DFT results

We ran GGA-PBEsol on Ni₂OS (#156) and found that its formation energy is -0.46 eV per atom.

We ran LDA on Mo3ReS7Se (P3m1) (remark: doubtful: it includes the strain energy of another functional's geometry) and found that its formation energy is -0.92 eV per atom.

When LuAl₃O₆ (#146) is calculated with SCAN, the formation energy is -3.46 eV per atom.

When HfZr₂VN₄ (#25) is calculated with r²SCAN (remark: doubtful: it includes the strain energy of another functional's geometry), the formation energy is -1.81 eV per atom.

When CuZnS₂ (#26) is calculated with GGA-PBEsol (remark: doubtful: it includes the strain energy of another functional's geometry), the formation energy is -0.45 eV per atom.

When ScSn₂VO₆ (#123) is calculated with GGA-PBE, the formation energy is -1.94 eV per atom.

When TiNbGe₄ (#38) is calculated with r²SCAN (remark: doubtful: it includes the strain energy of another functional's geometry), the formation energy is -0.29 eV per atom.

We ran r2SCAN+D4 on ordered MgS₀.₂₅Se₀.₂₅Te₀.₅ (#1) (remark: doubtful: it includes the strain energy of another functional's geometry) and found that its formation energy is -1.29 eV per atom.

We ran revPBE on Ti₅Cr₂N₇ (#12) (C2/m ordering, 33% unlike pairs) (remark: doubtful: it includes the strain energy of another functional's geometry) and found that its formation energy is -1.20 eV per atom.

When ordered Al₁.₅Ga₀.₅O₃ (#146) is calculated with LDA (remark: doubtful: it includes the strain energy of another functional's geometry), the formation energy is -3.16 eV per atom.

When TaW₂Mo₃ (#6) is calculated with GGA-PBEsol, the formation energy is -0.06 eV per atom.

When WSiC₂ (#6) is calculated with GGA-PBE, the formation energy is 0.26 eV per atom.

When Fe5Co2PdNi2 (P4/mmm) is calculated with GGA-PBEsol, the formation energy is 0.05 eV per atom.

We ran GGA-PBE on Cu₂PbTiSe₄ (#82) and found that its formation energy is -0.51 eV per atom.

We ran r²SCAN on GeHfO₄ (#150) and found that its formation energy is -2.61 eV per atom.

We ran MACE-MPA-0 (machine-learned potential) on InGa₂As₃ (#20) and found that its formation energy is -0.30 eV per atom.

We ran r²SCAN on PdCo3 (R-3m) (remark: doubtful: it includes the strain energy of another functional's geometry) and found that its formation energy is 0.07 eV per atom.

We ran r²SCAN on AgSrLaTeO₆ (#216) and found that its formation energy is -1.98 eV per atom.

When TaTiMoP3 (P3m1) is calculated with PET-OMat-S (machine-learned potential), the formation energy is -0.88 eV per atom.

When LiRhIn2 (Fm-3m) is calculated with GGA-PBE, the formation energy is -0.42 eV per atom.

When HgBr (#225) is calculated with r2SCAN+D3(BJ), the formation energy is -0.33 eV per atom. Experiment gives Hg2Br2 (I4/mmm) a formation enthalpy of -204.2 kJ/mol (single crystal, 298 K).

When HgMnSe₂ (#160) is calculated with SCAN (remark: doubtful: it includes the strain energy of another functional's geometry), the formation energy is -0.49 eV per atom.

We ran optB88-vdW on Na₆SnWO₈ (#3) (remark: doubtful: it includes the strain energy of another functional's geometry) and found that its formation energy is -2.10 eV per atom.

We ran r2SCAN+rVV10 on ordered WSe₀.₇₅Te₁.₂₅ (#156) (remark: doubtful: it includes the strain energy of another functional's geometry) and found that its formation energy is -0.24 eV per atom.

When TiSn₂GeO₈ (#35) is calculated with SevenNet-0 (machine-learned potential), the formation energy is -2.00 eV per atom.

When ordered PdNiGe₀.₅Si₁.₅ (#6) is calculated with PET-OMat-S (machine-learned potential), the formation energy is -0.44 eV per atom.

We ran PBE+D3(BJ) on InBNSb (#156) and found that its formation energy is 0.14 eV per atom.

When TaW₃N₄ (#25) is calculated with GGA-PBEsol, the formation energy is -0.56 eV per atom.

We ran PET-MAD-S 1.6 (machine-learned potential) on ordered Cd₀.₅Zn₀.₅Se₀.₅Te₀.₂₅S₀.₂₅ (#156) and found that its formation energy is -0.73 eV per atom.

When InBSb₂ (#160) is calculated with GGA-PBEsol, the formation energy is 0.44 eV per atom.

We ran MACE-MPA-0 (machine-learned potential) on TiMoRu₃Ir₃ (#99) and found that its formation energy is -0.31 eV per atom.

We ran SevenNet-0 (machine-learned potential) on Hf₃SnO₈ (#38) and found that its formation energy is -3.03 eV per atom.